* Hf<sub>2</sub>ZrTaSi<sub>4</sub> (space group Pmm2): DFT (r2SCAN) formation energy per atom -0.4 eV/atom
* cubic barium zirconate (space group Pm-3m), +2.4% uniaxial deformation along [111]: PET-MAD-S 1.6 (machine-learned potential) total energy per atom referenced to zero strain 5.582 meV/atom, uniaxial normal stress (compression negative) 4.998 GPa
* WMo<sub>4</sub>S<sub>10</sub> (space group Cm), under biaxial strain of +2% in the (100) plane: PBE+D3(BJ) m<sub>h</sub>* (harmonic average over directions) 0.679 m₀, total energy per atom referenced to zero strain 6.889 meV/atom, mean biaxial stress (tension positive) 3.258 GPa
* GaAl<sub>2</sub>N<sub>3</sub> (space group P6<sub>3</sub>mc), [1-100]–[0001] shear strain: +5.4%: GLLB-SC CBM effective mass 0.27 m₀
* PtTa<sub>2</sub>P<sub>3</sub>F<sub>3</sub> (space group Cm): PBE+D3(BJ) CBM effective mass 0.52 m₀
* HfTiO<sub>4</sub> (hafnium titanate) (space group Pc), under biaxial strain of -1.5% in the (010) plane: DFT (PBEsol) a-axis length 4.768 Å, b lattice parameter 5.351 Å, c 4.902 Å, volumetric mass density 7.743 g/cm3, mean nearest-neighbour distance 1.905 Å, min. Ti–1NN distance 1.825 Å [measured: unstrained HfTiO4 (Pbcn): density 7.21 g/cm³]
* 1T-hafnium diselenide, -1.5% biaxial strain in (0001), no Poisson relaxation: DFT (LDA) (remark: without LO-TO splitting) top zone-centre optical mode 227 1/cm
* Ruddlesden-Popper Sr<sub>2</sub>ZrO<sub>4</sub>, +0.5% uniaxial deformation along [110]: DFT (PBE) theoretical bandgap 3.2 eV